[r²SCAN with HSE06 band edges] IrP₃O₉ (P1̄), V_Ir, Wyckoff 1a (0, 0, 0), at the chemical potential limit that most favors the defect (remark: further charges may be stable): midgap formation energy = 0.87 eV
[r²SCAN with HSE06 band edges] SrCuScS₃ (Cmcm), Fe_Sc, growth conditions giving the lowest defect formation energy (remark: further charges may be stable): midgap formation energy = 0.89 eV